Simulation summary

Crystal & Space group & Case & Functional & Remark & Work function φ [eV] \\
\hline
Ga₂Ni₂ScLa(10-10) surface & P-3m1, trigonal & 14.7-Å-thick slab & HSE12s & doubtful: the cells may differ in a second way, such as a distortion that only some of them made, so their differences needn't come from the stated change & 3.5 \\
PdPt₂La₃Mg₃(10-10) surface & P-62m, hexagonal & 13.2-Å-thick slab & PBEsol & - & 2.8 \\
SrScP & P4/nmm & (100) surface, 4.2 Å film & MS1 & - & 3.1 \\
Ta5NbW6 & Immm & (001) surface, 20.4 Å film & LDA & - & 4.6 \\